## a-SnO2, one H2 molecule, at one cell's bottleneck, in a ring of 4 Sn and 4 O atoms, centred 1.63 Å from the nearest atom of the undisturbed glass, closest contact H to O 1.95 Å
r2SCAN+rVV10 results
remark: not checked against measurements; a learned potential made the glass; for the intact gas, which may also react with the glass; a lower path may be missing
barrier to permeation (highest point of the easiest path through the glass, relative to the free gas): 2.54 eV
barrier to diffusion (highest point of the easiest path through the glass, relative to the lowest site): 2.08 eV
zero-point correction to the barrier to permeation: 0.22 eV

## (0001) face of beta-Si3N4 bearing 6.0 NH2 and 6.0 NH species per square nanometre, C atom (in a molecule with no bond to the surface; bonded to 2 H, N and C) of intact adsorbed (3-aminopropyl)triethoxysilane, surface coverage 0.67 nm⁻²
PBEsol ΔSCF on r2SCAN+rVV10 geometries results
remark: not checked against measurements
core-level C 1s binding-energy shift (relative to C bonded to 2 H, N and C in gaseous APTES): -1.00 eV

## Si, Au–Sn complex (Au_Si–Sn_Si), charge +1, spin 1, about C3v symmetry, nucleus: Si with 3 Si at 2.34 to 2.37 Å and 1 Sn at 2.54 Å, 4.24 Å from the atom with the most spin, mean of 3 alike
DD-PBE0 on HSE06 geometries results
remark: the ground state is unsure; the isotropic part lacks core polarization
isotropic ²⁹Si hyperfine coupling a: -2.06 MHz
axial ²⁹Si hyperfine coupling b (A∥ = a + 2b): -1.65 MHz

## 4H-SiC(11-20), originally bare, with an adsorbed HF density of 11.2 nm⁻², removal of one surface atom as SiF3(g), 1.07 nm² slab cell
RPBE//r2SCAN+rVV10 results
remark: not checked against measurements; a rebuilt layer, which a real surface needn't reach; an upper bound
removal energy (at the easiest site found, with any ligands taken from the surface): 3.57 eV

## Rh(cod)Cp adsorbed on Rh(211) precovered with 1.1 (Cp) per nm², 1.78 nm² cell, cod: 1,5-cyclooctadiene
optB88-vdW//rev-vdW-DF2 results
remark: the same calculation in rev-vdW-DF2 missed its lab check on clean surfaces
formation energy (against Rh(cod)Cp(g)): -2.54 eV
change in adsorption energy from the clean surface (positive if weaker): 0.53 eV

## amorphous In-Zn-O with In:Zn = 5:1, In atom (bonded to 5 O; to 6 O without the defect; 2.29 Å from the defect) at an O vacancy (charge +2; the missing O was bonded to 1 In and 2 Zn; nearest metals Zn at 2.0 Å, Zn at 2.1 Å, In at 2.3 Å, Zn at 3.2 Å and In at 3.6 Å)
LAK on r2SCAN geometries results
remark: such values missed their lab check, which had only other elements; a learned potential made the glass
quadrupole coupling C_Q of ¹¹⁵In: 331 MHz

## beta-Ga2O3 [C2/m], S on O's site next to a vacancy of O, on the O site with 3 Ga neighbours at a mean 1.91 Å and the O site with 3 Ga neighbours at a mean 1.91 Å, net spin 0 μB at charge +2 and 1 μB at charge +1, in a metastable form at charge +2
DFT-HSE06 results
remark: one charge is never the lowest (negative U); one vibration describes it poorly; the host also self-traps holes; such barriers missed their lab check, and real ones can be far lower
classical capture barrier from the configuration-coordinate curves (hole capture at charge +1): 0.97 eV

## an NbOI2-type monolayer of NbOCl2, at -2% biaxial strain, relaxed from a polar start
DFT (LDA) results
remark: not checked against measurements; it has no polar well
lattice constant along the metal-oxygen chain axis: 3.745 Å
lattice constant along the halogen-bridged axis: 6.459 Å
thickness between its outer atomic planes: 3.87 Å
metal dimerization (long minus short metal-metal distance across the halogen bridges): 0.711 Å
2D stress along the metal-oxygen chain axis (positive if tensile): -3.82 N/m
2D stress along the halogen-bridged axis (positive if tensile): -1.35 N/m